Calculated properties

crystal, symmetry, system, theory, remark, result
alpha-gallium mononitride, -, "substitutional Os impurity at the Ga site, charge +3, spin 1, about C3v symmetry, nucleus: Ga with 4 N at 1.93 to 2.00 Å, 5.18 Å from the atom with the most spin", DD-PBE0 on HSE06 geometries, -, ⁶⁹Ga quadrupole coupling constant 17.2 MHz; Voronoi spin population of the atom 0.000 electrons
beta-Ga2O3, C2/m, "Al on Ga's site next to Fe on Ga's site, charge +1, spin 2, on the Ga site with 6 O at a mean 2.00 Å and the Ga site with 6 O at a mean 2.00 Å, about C1 symmetry, nucleus: Ga with 4 O at 1.82 to 1.90 Å, 3.29 Å from the atom with the most spin", HSE06, the ground state is unsure, ⁶⁹Ga quadrupole coupling constant 21.0 MHz; EFG asymmetry parameter η 0.26; Voronoi spin population of the atom 0.005 electrons; atomic s spin population ρs (PAW sphere) 0.002 electrons; net p-electron spin within the atom's projector augmented-wave sphere 0.003 electrons; integrated d spin density inside the atomic PAW sphere 0.001 electrons